transition-state theory on r2SCAN+rVV10 run on α-cristobalite SiO2(101) terminated by 4.9 non-geminal single silanol groups per nm², reaction O-H* + MnCp2 → O-Mn(C5H5)* + CpH (first ligand exchange), 1.63 nm² surface cell (remark: this method missed its lab check on barriers; a spin crossing wasn't calculated) finished: log10(k/s⁻¹) from the adsorbed state at 100 °C = 7.2, log10(k/s⁻¹) from the adsorbed state at 200 °C = 8.6, log10(k/s⁻¹) from the adsorbed state at 300 °C = 9.5, log10(k/s⁻¹) from the adsorbed state at 400 °C = 10.1
transition-state theory on HSE06-D3(BJ)//r2SCAN+rVV10 with a CCSD(T) cluster correction run on β-Si3N4(0001) with surface group densities of 6.0 nm⁻² for NH2 and 6.0 nm⁻² for NH, etch step (*N)2(*NH)SiCl + HF(g) → (*N)2SiClF···*NH2 (HF adding across the Si-N back bond (to *NH)), 1.50 nm² surface cell (remark: r2SCAN+rVV10 missed its lab check on barriers; a higher saddle may lie on the way) finished: log10(k/s⁻¹) for barrier crossing from the adsorbed state at 25 °C = -19.1, log10(k/s⁻¹) for barrier crossing from the adsorbed state at 250 °C = -5.6, log10(k/s⁻¹) for barrier crossing from the adsorbed state at 600 °C = 1.6
transition-state theory on RPBE//r2SCAN+rVV10 run on Ge(100)-(2×1), with one SH and one H on each dimer, and every SH on the same side of the row, etch step (*Ge)2(*GeH)Ge(SH) + HF(g) + H2O(g) → (*Ge)2GeF(SH) + *GeH2 + H2O(g) (HF breaking the Ge-Ge dimer bond, with H2O as the proton's relay), at a site where one Ge atom starts bonded to S at 2.26, Ge at 2.45, Ge at 2.46, Ge at 2.50 Å, 1.28 nm² cell (remark: r2SCAN+rVV10 missed its lab check on barriers) finished: log10(k/s⁻¹) from the adsorbed state at 25 °C = -16.6, log10(k/s⁻¹) from the adsorbed state at 250 °C = -4.6
transition-state theory on RPBE//r2SCAN+rVV10 run on Pd(111) at a terrace loading of 1.0 Br/nm², etch step *PdBr + *Br → PdBr2(g) (the Pd is an adatom, and takes Br from the terrace), 1.05 nm² surface cell (remark: not checked against measurements; a higher saddle may lie on the way; another form of the site takes a further ligand with no barrier; its electronic state is in doubt; the products lie above the transition state; the saddle may be that of another motion) finished: log10[k(25 °C)/s⁻¹] for crossing the barrier = 10.4, log10[k(250 °C)/s⁻¹] for crossing the barrier = 11.2, log10[k(600 °C)/s⁻¹] for crossing the barrier = 11.7
transition-state theory on HSE06-D3(BJ)//r2SCAN+rVV10 run on bare tetragonal SrTiO3(001), TiO2-ended, etch step *OH + *OH → *O + H2O(g) (H2O forming from OH and a neighbouring OH; once the site has reacted with 2 HCl), 1.21 nm² cell (remark: not checked against measurements; the initial surface may have a lower form; the products lie above the transition state) finished: log10[k(25 °C)/s⁻¹] for crossing the barrier = -1.2, log10[k(250 °C)/s⁻¹] for crossing the barrier = 4.9, log10[k(600 °C)/s⁻¹] for crossing the barrier = 8.0
transition-state theory on ωB97M-V//r2SCAN+rVV10 run on H-covered 4H-SiC(000-1) with bilayer steps, apart from the reacting sites, reaction BH2* → BH* + H* (decomposition of an adsorbed fragment; the group's H moves to a surface Si atom that is two bonds from its site) at two neighbouring atoms of a step's edge (Si-BH2 and bare Si), 2.62 nm² surface cell (remark: r2SCAN+rVV10 missed its lab check on barriers; a higher saddle may lie on the way) finished: lg(k/s⁻¹) at 1100 °C = 10.3, lg(k/s⁻¹) at 1350 °C = 10.7, lg(k/s⁻¹) at 1600 °C = 10.9
transition-state theory on HSE06-D3(BJ)//r2SCAN+rVV10 run on GaAs(110) clean surface, reaction H2O → OH* + H* (dissociative adsorption), 1.35 nm² surface cell (remark: r2SCAN+rVV10 missed its lab check on barriers) finished: log10(k/s⁻¹) from the adsorbed state at 400 °C = 2.1
transition-state theory on HSE06-D3(BJ)//r2SCAN+rVV10 with a ωB97M-V cluster correction run on Si(111), with one CH3 on each top Si atom, etch step (*Si)3Si(CH3) + HF(g) + HF(g) → (*Si)3SiF + CH4(g) + HF(g) (HF replacing CH3, with a second HF as the proton's relay), 1.15 nm² cell (remark: r2SCAN+rVV10 missed its lab check on barriers; a lower path may exist) finished: log10(k/s⁻¹) for barrier crossing from the adsorbed state at 25 °C = -26.2, log10(k/s⁻¹) for barrier crossing from the adsorbed state at 250 °C = -10.2, log10(k/s⁻¹) for barrier crossing from the adsorbed state at 600 °C = -1.7
transition-state theory on rev-vdW-DF2//r2SCAN+rVV10 run on hydroxylated TiO2 (anatase) (001), 4.7 terminal OH/nm^2, reaction O-Ti(NMe2)3* → O-TiH(NMe2)2* + MeN=CH2 (β-hydride elimination; following O-H* + Ti(NMe2)4 → O-Ti(NMe2)3* + HNMe2; the grafted Ti is bonded to one O of the surface), 1.28 nm² surface cell (remark: not checked against measurements; the products lie above the transition state; the saddle may be that of another motion; the starting surface has a lower form) finished: lg(k/s⁻¹) at 100 °C = -13.3, lg(k/s⁻¹) at 200 °C = -7.7, lg(k/s⁻¹) at 300 °C = -4.1, lg(k/s⁻¹) at 400 °C = -1.5
transition-state theory on ωB97M-V//r2SCAN+rVV10 run on LaF3(0001), ligand transfer F* + BBr3 → Br* + BFBr2, which hands Br to a top La atom (originally bonded to 9 F), 1.33 nm² surface cell (remark: r2SCAN+rVV10 missed its lab check on barriers; a lower path may exist) finished: log10(k/s⁻¹) from the adsorbed state at 150 °C = 4.5, log10(k/s⁻¹) from the adsorbed state at 250 °C = 6.1, log10(k/s⁻¹) from the adsorbed state at 350 °C = 7.2
transition-state theory on RPBE//r2SCAN+rVV10 run on clean (10-10) face of GaN, reaction NH3(g) → NH2* + H* (dissociative adsorption; NH2 goes to the B atom and H to the N atom) at two bonded surface atoms (bare B and bare N), 1.32 nm² surface cell (remark: r2SCAN+rVV10 missed its lab check on barriers; a higher saddle may lie on the way; the adsorbed state is at another site) finished: log10(k/s⁻¹) from the adsorbed state at 700 °C = 4.5, log10(k/s⁻¹) from the adsorbed state at 900 °C = 6.0, log10(k/s⁻¹) from the adsorbed state at 1100 °C = 7.0
transition-state theory on r2SCAN+rVV10 run on GaN(10-10) with all outermost Ga and N atoms singly capped by F and H respectively, etch step *Ga + *NH + HF(g) + NH3(g) → *Ga-F + *NH-H + NH3(g) (HF splitting its H-F bond over Ga and NH, with NH3 as the proton's relay), 0.99 nm² surface cell (remark: not checked against measurements; a barrierless path may exist; a higher saddle may lie on the way; the products lie above the transition state; the saddle covers only a later part of the step) finished: common logarithm of the barrier-crossing rate coefficient in s⁻¹ from the beginning of the reaction path at 25 °C = -10.5, common logarithm of the barrier-crossing rate coefficient in s⁻¹ from the beginning of the reaction path at 250 °C = -0.6, common logarithm of the barrier-crossing rate coefficient in s⁻¹ from the beginning of the reaction path at 600 °C = 4.6
transition-state theory on RPBE//r2SCAN+rVV10 run on clean (10-10) face of InN, reaction AlCl3(g) → AlCl2* + Cl* (dissociative adsorption; AlCl2 goes to the N atom and Cl to the In atom) at two bonded surface atoms (bare In and bare N), 1.61 nm² surface cell (remark: r2SCAN+rVV10 missed its lab check on barriers; the saddle may be that of another motion) finished: log10(k/s⁻¹) from the adsorbed state at 400 °C = 9.4, log10(k/s⁻¹) from the adsorbed state at 550 °C = 10.0, log10(k/s⁻¹) from the adsorbed state at 700 °C = 10.4
transition-state theory on HSE06-D3(BJ)//r2SCAN+rVV10 run on H-covered Si(111), reaction Cl(g) + H* → HCl(g) (abstraction by a radical) at a surface Si atom, 1.15 nm² cell (remark: r2SCAN+rVV10 missed its lab check on barriers; a lower path may exist; a state is metallic, and so sensitive to the k-mesh; its electronic state is in doubt; other bonds change too; the surface has already gained unpaired spins) finished: log10(k/s⁻¹) from the adsorbed state at 400 °C = 7.2, log10(k/s⁻¹) from the adsorbed state at 600 °C = 8.7, log10(k/s⁻¹) from the adsorbed state at 800 °C = 9.7, log10(k/s⁻¹) from the adsorbed state at 1000 °C = 10.3
transition-state theory on r2SCAN+rVV10 run on β2 phase of the otherwise clean InAs(001)-(2×4) surface, reaction H* + H* → H2(g) (recombinative desorption) at a threefold atom at the trench's edge and the dimer atom that it bears (In-H and As-H), 2.96 nm² surface cell (remark: this method missed its lab check on barriers) finished: lg(k/s⁻¹) at 400 °C = 2.9, lg(k/s⁻¹) at 550 °C = 4.8, lg(k/s⁻¹) at 700 °C = 6.1
transition-state theory on HSE06-D3(BJ)//r2SCAN+rVV10 run on otherwise pristine AlN(10-10) surface, reaction Al(CH3)2* → AlCH3* + CH3* (decomposition of an adsorbed fragment; the group's CH3 moves to a surface Al atom that is three or more bonds from its site, and its Al atom bonds to a surface N atom that is two bonds from its site) at two bonded surface atoms (Al-H and N-Al(CH3)2), 1.23 nm² supercell (remark: r2SCAN+rVV10 missed its lab check on barriers) finished: log₁₀[k(1100 °C)/s⁻¹] for the barrier-crossing step = 11.8, log₁₀[k(1350 °C)/s⁻¹] for the barrier-crossing step = 11.9, log₁₀[k(1600 °C)/s⁻¹] for the barrier-crossing step = 12.0
transition-state theory on rev-vdW-DF2//r2SCAN+rVV10 run on bare InP(111)A-(2×2), reaction AsH2C(CH3)3(g) → AsHC(CH3)3* + H* (dissociative adsorption; AsHC(CH3)3 goes to the In atom and H to the P atom) at two bonded surface atoms (bare In and bare P), 1.80 nm² surface cell (remark: r2SCAN+rVV10 missed its lab check on barriers) finished: log10(k/s⁻¹) from the adsorbed state at 400 °C = 6.6, log10(k/s⁻¹) from the adsorbed state at 550 °C = 7.7, log10(k/s⁻¹) from the adsorbed state at 700 °C = 8.5
transition-state theory on rev-vdW-DF2//r2SCAN+rVV10 run on amorphous Si2N2O with surface concentrations [NH2] = 1.7 nm⁻², [OH] = 3.4 nm⁻² and [NH] = 3.4 nm⁻², etch step (*O)SiF3 + HCl(g) → *OH + SiClF3(g) (HCl breaking the last Si-O back bond; once the site has reacted with 2 HF; the site also has a dative bond to *NH2), reacting Si with initial Si–F 1.64, 1.64, 1.67 Å, Si–N 1.75 Å and Si–O 1.77 Å, 1.77 Å bond cleaved, 1.18 nm² supercell (remark: r2SCAN+rVV10 missed its lab check on barriers; a higher saddle may lie on the way; a proton is already shared or passed in the adsorbed state; its edge-sharing tetrahedra may be unusually reactive; one patch of a glass that a learned potential made; one site of one small amorphous model; other bonds change too; the reference surface relaxed to a lower form; the surface is metastable, as it has a lower form) finished: log10(k/s⁻¹) for barrier crossing from the adsorbed state at 25 °C = -30.7, log10(k/s⁻¹) for barrier crossing from the adsorbed state at 250 °C = -11.8, log10(k/s⁻¹) for barrier crossing from the adsorbed state at 600 °C = -1.7
transition-state theory on r2SCAN+rVV10 run on HfF4(-111), ligand transfer F* + Si(CH3)4 → CH3* + SiF(CH3)3, which hands CH3 to a top Hf atom (originally bonded to 6 F), 1.78 nm² cell (remark: this method missed its lab check on barriers) finished: log10(k/s⁻¹) from the adsorbed state at 150 °C = -3.8, log10(k/s⁻¹) from the adsorbed state at 250 °C = -0.7, log10(k/s⁻¹) from the adsorbed state at 350 °C = 1.3
transition-state theory on RPBE//r2SCAN+rVV10 run on bare cubic TaN(100), distorted, reaction HfCl3* → HfCl2* + Cl* (further dissociation; following HfCl4 → HfCl3* + Cl*; the grafted Hf is bonded to one N of the surface), 1.54 nm² surface cell (remark: not checked against measurements; its electronic state is in doubt; the ideal slab's distortion is peculiar to this cell) finished: lg(k/s⁻¹) at 100 °C = 4.9, lg(k/s⁻¹) at 200 °C = 6.5, lg(k/s⁻¹) at 300 °C = 7.6, lg(k/s⁻¹) at 400 °C = 8.3
transition-state theory on r2SCAN+rVV10 run on bare ZrO2(-111) (monoclinic), reaction ZnEt2 → ZnEt* + Et* (dissociative adsorption), 1.33 nm² supercell (remark: this method missed its lab check on barriers; a lower path may exist; the saddle may be that of another motion) finished: log10(k/s⁻¹) from the adsorbed state at 100 °C = 3.4, log10(k/s⁻¹) from the adsorbed state at 200 °C = 5.5, log10(k/s⁻¹) from the adsorbed state at 300 °C = 6.8, log10(k/s⁻¹) from the adsorbed state at 400 °C = 7.7
transition-state theory on HSE06-D3(BJ)//r2SCAN+rVV10 run on clean (001) surface of germanium with 2×1 periodicity, reaction AsH3(g) → AsH2* + H* (dissociative adsorption; AsH2 goes to the B atom and H to the Ge atom) at the two atoms of one dimer (bare Ge and bare B), 2.56 nm² surface cell (remark: r2SCAN+rVV10 missed its lab check on barriers) finished: log10(k/s⁻¹) from the adsorbed state at 300 °C = 7.2, log10(k/s⁻¹) from the adsorbed state at 400 °C = 8.1, log10(k/s⁻¹) from the adsorbed state at 500 °C = 8.7
transition-state theory on rev-vdW-DF2//r2SCAN+rVV10 run on Ge(001)-(2×1):H, reaction H* + H* → H2(g) (recombinative desorption) at neighbouring atoms of two dimers in one row (Ge-H and Si-H), 2.56 nm² surface cell (remark: r2SCAN+rVV10 missed its lab check on barriers) finished: lg(k/s⁻¹) at 300 °C = -0.7, lg(k/s⁻¹) at 400 °C = 1.4, lg(k/s⁻¹) at 500 °C = 2.9
transition-state theory on rev-vdW-DF2//r2SCAN+rVV10 run on hydroxylated α-Al2O3(0001) surface (15.3 bridging OH nm⁻²), reaction CoCp(CO)2 → Co(C5H5)(CO)* + CO (neutral ligand's displacement), 1.37 nm² surface cell (remark: not checked against measurements; a spin crossing wasn't calculated; a structure isn't fully relaxed; its electronic state is in doubt) finished: log10(k/s⁻¹) from the adsorbed state at 300 °C = -2.3, log10(k/s⁻¹) from the adsorbed state at 400 °C = 0.1
transition-state theory on RPBE//r2SCAN+rVV10 run on OH-covered wurtzite ZnO(0001) with 5.6 bridging OH groups per nm², reaction O-Sn(iPr)(NMe2)2* + H2O → O-Sn(iPr)(NMe2)(OH)* + HNMe2 (co-reactant's ligand exchange; following O-H* + Sn(iPr)(NMe2)3 → O-Sn(iPr)(NMe2)2* + HNMe2; the grafted Sn is bonded to one O and one OH of the surface), 1.08 nm² surface cell (remark: r2SCAN+rVV10 missed its lab check on barriers; a higher saddle may lie on the way; a lower path may exist; the barrier may be largely the molecule's release from another site; the polar slab has an unscreened field) finished: log10(k/s⁻¹) from the adsorbed state at 400 °C = 9.2
transition-state theory on rev-vdW-DF2//r2SCAN+rVV10 run on monoclinic HfO2(-111) ALD starting surface with 2.3 terminal hydroxyls and 2.3 bridging hydroxyls (OH) per nm², reaction O-H* + O-Sn(NMe2)3* → (O)2Sn(NMe2)2* + HNMe2 (later ligand exchange; following O-H* + Sn(NMe2)4 → O-Sn(NMe2)3* + HNMe2; the grafted Sn is bonded to two O of the surface), 1.31 nm² surface cell (remark: r2SCAN+rVV10 missed its lab check on barriers; the products lie above the transition state) finished: lg(k/s⁻¹) at 100 °C = 0.0, lg(k/s⁻¹) at 200 °C = 2.6, lg(k/s⁻¹) at 300 °C = 4.3, lg(k/s⁻¹) at 400 °C = 5.5
transition-state theory on rev-vdW-DF2//r2SCAN+rVV10 run on otherwise clean (110)-oriented GaSb surface, reaction C2H5* → H* + C2H4(g) (β-hydride elimination; the group's β H atom goes to a surface Sb atom that is three or more bonds from its site) at two bonded surface atoms (Ga-C2H5 and bare Sb), 1.58 nm² surface cell (remark: not checked against measurements; the products lie above the transition state) finished: lg(k/s⁻¹) at 400 °C = -0.5, lg(k/s⁻¹) at 550 °C = 1.9, lg(k/s⁻¹) at 700 °C = 3.6
transition-state theory on RPBE//r2SCAN+rVV10 run on otherwise H-covered diamond(111), reaction BH2* → BH* + H* (decomposition of an adsorbed fragment; the group's H moves to a surface C atom that is two bonds from its site) at two neighbouring top atoms (C-BH2 and bare C), 0.88 nm² cell (remark: r2SCAN+rVV10 missed its lab check on barriers) finished: log₁₀[k(700 °C)/s⁻¹] for the barrier-crossing step = 8.4, log₁₀[k(900 °C)/s⁻¹] for the barrier-crossing step = 9.1, log₁₀[k(1100 °C)/s⁻¹] for the barrier-crossing step = 9.7